Task: estimate the scalar-relativistic ωB97M-V result for an isolated pair of neutral Sr and Pt atoms (lowest electronic state found, spin-unrestricted) (remark: unlike r2SCAN's).
Answer: net number of unpaired spins (0.45 Å apart) 2

Task: estimate the scalar-relativistic Hartree-Fock result for an isolated pair of neutral Ne and Ta atoms (lowest electronic state found, spin-unrestricted) (remark: unlike r2SCAN's).
Answer: net number of unpaired spins (1.1 Å apart) 3, net number of unpaired spins (1.2 Å apart) 3, net number of unpaired spins (1.8 Å apart) 5, net number of unpaired spins (2 Å apart) 5, net number of unpaired spins (2.2 Å apart) 5 and net number of unpaired spins (2.4 Å apart) 5